Computed values

Q: What does MACE-MPA-0 (machine-learned potential) give for Ba₂YLuO₅ (P1)?
A: The Voigt–Reuss–Hill shear modulus is 40.74 GPa, the VRH-averaged elastic modulus E is 106.1 GPa, the maximum zone-centre vibrational frequency of the computational cell is 608.6 1/cm, the ΔE_mix vs. Ima2 Ba₂Lu₂O₅ and Ima2 Ba₂Y₂O₅ is -0.519 meV/atom, the ν_H is 0.302 and the polycrystalline longitudinal sound velocity is 4.852 km/s.

Task: estimate the DFT (PBEsol) result for Ca3MgTe4 (P-43m).
Answer: Voigt–Reuss–Hill shear modulus 3.91 GPa, VRH-averaged elastic modulus E 11.22 GPa, maximum zone-centre vibrational frequency of the computational cell 229.5 1/cm, ΔE_mix vs. F4̄3m MgTe and F4̄3m CaTe 16.58 meV/atom, ν_H 0.435 and polycrystalline longitudinal sound velocity 3.186 km/s

Task: estimate the Stillinger-Weber (force field) result for Zn₅S₄Se (I4̄).
Answer: Voigt–Reuss–Hill shear modulus 28.45 GPa, VRH-averaged elastic modulus E 76.15 GPa, single-crystal elastic constant C11 114.6 GPa, single-crystal elastic constant C12 61.82 GPa, single-crystal elastic constant C13 61.91 GPa and single-crystal elastic constant C33 107.5 GPa

Task: estimate the DFT (PBEsol) result for Ga₄AlSb₅ (Imm2).
Answer: Voigt–Reuss–Hill shear modulus 30.87 GPa, VRH-averaged elastic modulus E 77.37 GPa, ν_H 0.253, empirically estimated Vickers hardness 4.662 GPa and polycrystalline longitudinal sound velocity 4.198 km/s

Q: What does MACE-MPA-0 (machine-learned potential) give for BeZn₄SSe₄ (R3m)?
A: The Voigt–Reuss–Hill shear modulus is 30.02 GPa, the VRH-averaged elastic modulus E is 77.85 GPa, the single-crystal elastic constant C11 is 110.6 GPa, the single-crystal elastic constant C12 is 45.26 GPa, the single-crystal elastic constant C13 is 34.56 GPa and the single-crystal elastic constant C33 is 124.5 GPa.

Task: estimate the PET-OMat-S+D3(BJ) (machine-learned potential) result for ZnGa2Se2S2 (C2).
Answer: Voigt–Reuss–Hill shear modulus 29.22 GPa, VRH-averaged elastic modulus E 72.82 GPa, maximum zone-centre vibrational frequency of the computational cell 335.1 1/cm, ΔE_mix vs. I4̄2m ZnGa₂Se₄ and I4̄2m ZnGa₂S₄ 4.082 meV/atom, ν_H 0.246 and polycrystalline longitudinal sound velocity 4.340 km/s

Q: What does MACE-MPA-0 (machine-learned potential) give for LiZrNO (P-6m2)?
A: The Voigt–Reuss–Hill shear modulus is 68.87 GPa, the VRH-averaged elastic modulus E is 182.3 GPa, the single-crystal elastic constant C11 is 245.3 GPa, the single-crystal elastic constant C12 is 184.3 GPa, the single-crystal elastic constant C13 is 74.38 GPa and the single-crystal elastic constant C33 is 397.4 GPa.

Q: What does PET-MAD-S 1.6+D3(BJ) (machine-learned potential) give for Cs₂YLuS₄ (P3̄m1)?
A: The Voigt–Reuss–Hill shear modulus is 29.86 GPa, the VRH-averaged elastic modulus E is 74.08 GPa, the single-crystal elastic constant C11 is 87.96 GPa, the single-crystal elastic constant C12 is 28.05 GPa, the single-crystal elastic constant C13 is 25.64 GPa and the single-crystal elastic constant C33 is 93.77 GPa.

Task: estimate the PET-OMat-S (machine-learned potential) result for In₂AlPTe₃ (Cm).
Answer: Voigt–Reuss–Hill shear modulus 16.78 GPa, VRH-averaged elastic modulus E 42.46 GPa, maximum zone-centre vibrational frequency of the computational cell 350.3 1/cm, ν_H 0.266, polycrystalline longitudinal sound velocity 3.249 km/s and transverse acoustic velocity v_T in polycrystalline form 1.835 km/s

Q: What does DFT (LDA) give for ScIr2In (Fm-3m) (remark: doubtful: differences from other cells or methods may come from unequal k-meshes, smearings or other settings)?
A: The Voigt–Reuss–Hill shear modulus is 71.56 GPa, the VRH-averaged elastic modulus E is 192.8 GPa, the single-crystal elastic constant C11 is 253.9 GPa and the single-crystal elastic constant C12 is 189.2 GPa.

Task: estimate the PET-OMat-S (machine-learned potential) result for BeCdZn₂Te₄ (P4̄m2).
Answer: Voigt–Reuss–Hill shear modulus 21.78 GPa, VRH-averaged elastic modulus E 55.95 GPa, single-crystal elastic constant C11 76.15 GPa, single-crystal elastic constant C12 18.65 GPa, single-crystal elastic constant C13 33.72 GPa and single-crystal elastic constant C33 64.85 GPa

Q: What does DFT (PBEsol) give for Cu₂ScGaS₄ (I4̄)?
A: The Voigt–Reuss–Hill shear modulus is 19.99 GPa, the VRH-averaged elastic modulus E is 55.54 GPa, the single-crystal elastic constant C11 is 98.12 GPa, the single-crystal elastic constant C12 is 72.78 GPa and the single-crystal elastic constant C13 is 75.19 GPa.